Calculated properties

SnS-type monolayer of SiGeSe<sub>2</sub> (Si and Se above, Ge and Se below), in a form with the polar displacement turned along the zigzag axis, on the polar form's lattice by r²SCAN (remark: not checked against measurements; the gap closes away from the polar form, so it's sensitive to the k-mesh) → E − E<sub>polar</sub> 1010.01 meV per 4-atom cell
ML GeSe (structure type: SnS), at +1% biaxial strain, in a form that is relaxed from a start with the two planes slid opposite ways, and the metals close together between the chalcogens, on the polar form's lattice by GGA-PBEsol (remark: not checked against measurements; the gap closes, so it's sensitive to the k-mesh) → E − E<sub>polar</sub> 118.86 meV per 4-atom cell
ML SnSe (structure type: SnS), at +2% strain along the zigzag axis with the other axis held, in a form that is relaxed from a start with the two planes slid opposite ways, and the metals close together between the chalcogens, on the polar form's lattice by r²SCAN (remark: not checked against measurements) → E − E<sub>polar</sub> 190.09 meV per 4-atom cell
SnS-type monolayer of SnGeSe<sub>2</sub> (Ge and Se above, Sn and Se below), in a form with no polar shift, on the polar form's lattice by HSE06 on r²SCAN+rVV10 geometries (remark: not checked against measurements) → E − E<sub>polar</sub> 312.97 meV per 4-atom cell
single-layer SnS-type Si<sub>2</sub>STe with upper Si/S and lower Si/Te atoms, in a form with the polar displacement turned along the zigzag axis, on the polar form's lattice by r²SCAN (remark: not checked against measurements; the gap closes away from the polar form, so it's sensitive to the k-mesh) → E − E<sub>polar</sub> 855.06 meV per 4-atom cell
an SnS-type monolayer of Sn2STe (Sn and S above, Sn and Te below), in a form with no polar shift, on the polar form's lattice by r²SCAN (remark: not checked against measurements; the gap closes away from the polar form, so it's sensitive to the k-mesh) → E − E<sub>polar</sub> 352.15 meV per 4-atom cell
SnS-type PbSnSeTe monolayer with an upper Sn–Se sublayer and a lower Pb–Te sublayer, in a form with the polar displacement along the diagonal, on its own relaxed lattice by r²SCAN+rVV10 (remark: not checked against measurements) → E − E<sub>polar</sub> 23.05 meV per 4-atom cell
SnS-type SnGeSeTe monolayer with an upper Ge–Se sublayer and a lower Sn–Te sublayer, in a form with the polar displacement along the diagonal, on its own relaxed lattice by GGA-PBEsol (remark: not checked against measurements; the gap closes away from the polar form, so it's sensitive to the k-mesh) → E − E<sub>polar</sub> 30.06 meV per 4-atom cell
SnS-type monolayer of SnSiS<sub>2</sub> (Si and S above, Sn and S below), second-lowest form kept from a search in a 2×2 cell, on the polar form's lattice, space group P1 by r²SCAN+rVV10 (remark: not checked against measurements; the gap closes away from the polar form, so it's sensitive to the k-mesh; only roughly relaxed, and may have returned to the polar or another known form) → E − E<sub>polar</sub> -27.00 meV per 4-atom cell
an SnS-type monolayer of SiGeSeTe (Si and Se above, Ge and Te below), in a form with no polar shift, on its own relaxed lattice by GGA-PBEsol (remark: not checked against measurements; the gap closes away from the polar form, so it's sensitive to the k-mesh; the gap closes, so it's sensitive to the k-mesh) → E − E<sub>polar</sub> 83.11 meV per 4-atom cell
single-layer SnS sheet with the SnS-type lattice, at -2% strain along the zigzag axis with the other axis held, in a form that is relaxed from a start with the two planes slid opposite ways, and the metals close together between the chalcogens, on the polar form's lattice by DFT-LDA (remark: not checked against measurements) → E − E<sub>polar</sub> 464.43 meV per 4-atom cell
SnS-type PbGeSSe monolayer with an upper Ge–Se sublayer and a lower Pb–S sublayer, in a form with no polar shift, on its own relaxed lattice by GGA-PBEsol (remark: not checked against measurements) → E − E<sub>polar</sub> 22.59 meV per 4-atom cell
ML GeS (structure type: SnS), at +2% strain along the armchair axis with the other axis held, in a form that is relaxed from a start with the two planes slid opposite ways, and the metals close together between the chalcogens, on the polar form's lattice by r²SCAN+rVV10 (remark: not checked against measurements) → E − E<sub>polar</sub> 67.42 meV per 4-atom cell
SnS-type monolayer of SnGeS<sub>2</sub> (Ge and S above, Sn and S below), in a form with no polar shift, on the polar form's lattice by DFT-LDA (remark: not checked against measurements) → E − E<sub>polar</sub> 84.27 meV per 4-atom cell
SnS-type monolayer of SnGeTe<sub>2</sub> (Ge and Te above, Sn and Te below), in a form that is relaxed from a start with the two planes slid opposite ways, and the metals close together between the chalcogens, on the polar form's lattice by DFT-LDA (remark: not checked against measurements) → E − E<sub>polar</sub> 126.10 meV per 4-atom cell